Calculations on C4Nb5Mo3 in Cm, monoclinic with vdW-DF-cx (remark: doubtful: it includes the strain energy of another functional's geometry) yield a ΔH_mix relative to CMo2 (P-3m1) and CNb2 (P-3m1) of -28.32 meV atom⁻¹.